{"compound": "CrGeTe3Tl", "space_group": "P2_1/m", "method": "r2SCAN+rVV10", "enthalpy of formation [eV atom⁻¹]": -0.30}
{"compound": "BaMgSe4Sr2", "space_group": "Cmcm", "method": "r2SCAN+rVV10", "electric field gradient Vzz at Ba [×10²¹ V/m²]": -3.48, "electric field gradient asymmetry η at the barium nucleus": 0.57, "magnitude of the Ba quadrupole coupling constant [MHz]": 19.9, "highest ν_NQR(Ba) [MHz]": 10.4, "electric field gradient Vzz at Sr [×10²¹ V/m²]": 2.51, "electric field gradient asymmetry η at the strontium nucleus": 0.13}
{"compound": "Ni2PdZn8", "space_group": "Cmmm", "method": "r2SCAN", "average net Bader charge per Ni atom [e]": -0.41, "average net Bader charge per Pd atom [e]": -0.81, "average net Bader charge per Zn atom [e]": 0.20}
{"compound": "AsBa3P", "space_group": "P2_1/c", "method": "r2SCAN+rVV10", "average Bader volume of Ba [Å^3]": 31.4, "average Bader volume of As [Å^3]": 46.5, "average Bader volume of P [Å^3]": 44.9}